- SiO4Se (space group No. 4): G₀W₀@r2SCAN calculated least direct gap by G0W0, before the exciton 7.27 eV